Computed values

Within r²SCAN+rVV10, Ruddlesden-Popper Sr4Ti3O10 with 2 Zr for Ti in 2 formula units (lowest arrangement found, stress-free, space group P21/c) (remark: not checked against measurements; the Ruddlesden-Popper cell can't hold tilts that may lower it) is found to have a mean bond length of Sr of 2.694 Å, a shortest bond of Sr of 2.462 Å, an effective coordination number of Sr of 9.3, a largest displacement of Sr from its ideal site of 0.16 Å, a mean bond length of Ti of 1.964 Å and a shortest bond of Ti of 1.932 Å.
Within r²SCAN+rVV10, perovskite SrZrO3 with 2 substitutional Ta_Zr and 1 V_Sr in 8 formula units (lowest in energy of the arrangements tried, cell shape and volume relaxed, space group P1) (remark: not checked against measurements) is found to have a mean bond length of Sr of 2.699 Å, a shortest bond of Sr of 2.500 Å, an effective coordination number of Sr of 8.8, a largest displacement of Sr from its ideal site of 0.17 Å, a mean bond length of Zr of 2.089 Å and a shortest bond of Zr of 2.036 Å.